O8 Te3 Zn2 (space group C2/c, no. 15) by DFT-HSE06 => calculated least direct gap 4.78 eV
La1 Mn1 Si1 (space group P4/nmm, no. 129) by DFT-HSE06 => energy of formation -0.60 eV/atom
Ga2 Mg29 Te32 (space group P-42m, no. 111) by r2SCAN+rVV10 => volume 33.4 Å³/atom
Al1 Cd1 Ge1 In1 P4 (space group I-4, no. 82) by DFT-HSE06 => calculated least direct gap 1.77 eV, calculated band gap with spin-orbit coupling 1.74 eV, density 4.13 g/cm³, energy above competing phases 12 meV/atom
K1 Li1 O5 Si1 Ti1 (space group P4/nmm, no. 129) by DFT-r2SCAN (remark: with most of the surface rearranged) => mean surface energy of the equilibrium shape 0.82 J/m², share of the equilibrium shape on its main form of face 35 %, flatness of the equilibrium shape 1.57, elongation of the equilibrium shape 1, sphericity of the equilibrium shape 0.89, formation energy of a 5 nm particle -2.780 eV per atom
La4 Nd2 O9 (space group C2/m, no. 12) by DFT-r2SCAN => shear modulus 44 GPa, Young's modulus 118 GPa
La1 O6 Rb1 Th1 Ti1 (space group P4/nmm, no. 129) by DFT-r2SCAN => volume 15.2 Å³/atom
AgSbO<sub>3</sub> (silver metaantimonate) (space group F-43m, no. 216), (111) surface by DFT-r2SCAN (remark: may be polar) => surface energy 1.20 J/m2
Ba3 Si4 Te1 (space group Pnma, no. 62) by DFT-r2SCAN => shear modulus 14 GPa, Young's modulus 36 GPa
In1 S6 Sn2 (space group P-3m1, no. 164) by r2SCAN+rVV10 => density 4.40 g/cm³, energy above competing phases 132 meV/atom, cohesive energy 3.55 eV/atom, states at Fermi level 0.43 per eV per atom
Al1 Cu1 Pt2 (space group P4/mmm, no. 123) by DFT-r2SCAN => bulk modulus 208 GPa
ordered Ga<sub>1.75</sub>Al<sub>0.25</sub>O<sub>3</sub> (space group R-3, no. 148) by r2SCAN+rVV10 => calculated band gap 3.90 eV
Zr2Ta3C3N (space group P3m1) by DFT-r2SCAN => bulk modulus 270 GPa
Ga1 Ir1 (space group C2/m, no. 12) by DFT-r2SCAN => net moment 0.00 μB/atom
Zr5Al4 (space group P63/mcm) by DFT-PBEsol => volume 19.4 Å³/atom
N8 Sb3 Sc9 (space group P-3m1, no. 164) by DFT-PBEsol => density 5.22 g/cm³, energy above competing phases 30 meV/atom, states at Fermi level 0.18 per eV per atom
Al8 La1 Th3 (space group Cmcm, no. 63) by DFT-r2SCAN => density 6.31 g/cm³, cohesive energy 4.67 eV/atom, states at Fermi level 0.468 per eV per atom
Be2 Ca1 O10 Si2 Y2 (space group P2<sub>1</sub>/c, no. 14) by DFT-HSE06 => calculated band gap 6.68 eV
As7 Bi1 Nd8 O32 (space group P1, no. 1) by DFT-HSE06 (remark: 4f levels left out) => calculated band gap 4.14 eV
Ba1 Cu1 K1 O6 Te1 (space group Imm2, no. 44) by DFT-HSE06 => calculated least direct gap 2.01 eV, calculated band gap with spin-orbit coupling 1.73 eV
HgAl2S4 (space group Fd-3m) by r2SCAN+rVV10 => energy of formation -0.99 eV/atom
ordered Sr<sub>0.5</sub>Ca<sub>0.5</sub>O<sub>2</sub>H(001) slab (space group P2/m, no. 10) by DFT-r2SCAN => ionization energy 3.84 eV
Fe3 Pd13 (space group Amm2, no. 38) by DFT-r2SCAN => calculated band gap 0.00 eV
Pt5 Sn1 Y10 (space group P4/nbm, no. 125) by DFT-r2SCAN => shear modulus 20 GPa, Young's modulus 54 GPa